Simulation summary

Ca₃(SeO₄)(TeO₃)₂ (P2₁, no. 4)
functional: DFT (r2SCAN)
electron DOS effective mass: 3.3 m_e
effective density of states in the conduction band at 300 K: 1.5e+20 per cm³
CB1–CB2 separation: 0.00 eV
m_h: 7.1 m_e
hole DOS mass m_dh: 4.9 m_e
effective density of states in the valence band at 300 K: 2.7e+20 per cm³